IrOsSbTeSeS in P2_1
functional: r2SCAN+rVV10
enthalpy of formation: -0.36 eV atom⁻¹

Ta2O5 in C2221
functional: DFT-r2SCAN
enthalpy of formation: -3.09 eV atom⁻¹
lab value: Ta2O5 (β): formation enthalpy -489 kcal/mol (powder, 298.15 K, combustion bomb calorimetry)

CuAuAl in I4mm
functional: DFT (LDA)
enthalpy of formation: -0.33 eV atom⁻¹

GaSiS in R-3m
functional: optB86b-vdW
enthalpy of formation: -0.43 eV atom⁻¹

Li12CuZn16Sb4S32 in P2, NSP calculation
functional: DFT-r2SCAN
enthalpy of formation: -0.92 eV atom⁻¹

Ca3IrC4 in C2/m, no spin
functional: r2SCAN+rVV10
enthalpy of formation: -0.28 eV atom⁻¹

BeInAl2AsTeSe3 in P1
functional: DFT-r2SCAN
enthalpy of formation: -0.74 eV atom⁻¹

ZrOsB in P-62m
functional: DFT-r2SCAN
enthalpy of formation: -0.69 eV atom⁻¹

Ta8Au3C4 in P-3m1
functional: DFT-r2SCAN
enthalpy of formation: -0.53 eV atom⁻¹

ZnInO(PO4) in Pnma
functional: r2SCAN+rVV10
enthalpy of formation: -2.13 eV atom⁻¹

delafossite AgAlO2 in R-3m
functional: DFT-r2SCAN
enthalpy of formation: -2.18 eV atom⁻¹

Sr23CuW7ReO48 in P1
functional: r2SCANh
enthalpy of formation: -2.87 eV atom⁻¹

Sm4CdZnPd2O12 in P-1
functional: DFT-r2SCAN
enthalpy of formation: -2.36 eV atom⁻¹

Sr23HgZr4O32 in Amm2
functional: PBE0
enthalpy of formation: -2.91 eV atom⁻¹

Ta4W5Re3C8N4 in Imm2
functional: DFT-r2SCAN
enthalpy of formation: -0.46 eV atom⁻¹

SrH2S4 in P2_1
functional: rev-vdW-DF2
enthalpy of formation: -0.67 eV atom⁻¹

KBa16Ag15Sb15P in P-6m2
functional: HSEsol
enthalpy of formation: -0.89 eV atom⁻¹

ordered Cd0.8Zn0.2S in R3m
functional: DFT-r2SCAN
enthalpy of formation: -0.82 eV atom⁻¹

ordered Ta2.5Nb0.5Ir2PtAl2Sb in Amm2
functional: DFT-r2SCAN
enthalpy of formation: -0.51 eV atom⁻¹

NaBa2Sm3Ag2O10 in Amm2
functional: DFT-r2SCAN
enthalpy of formation: -2.42 eV atom⁻¹

Ga13As5O32 in P-1
functional: r2SCAN+rVV10
enthalpy of formation: -1.87 eV atom⁻¹

La2OTe2 in P2_1/c
functional: DFT-r2SCAN
enthalpy of formation: -2.48 eV atom⁻¹

Rb2SnTe5 in I4/mcm
functional: r2SCAN+rVV10
enthalpy of formation: -0.66 eV atom⁻¹

zirconium digermanide in P6_222
functional: DFT-r2SCAN
enthalpy of formation: -0.51 eV atom⁻¹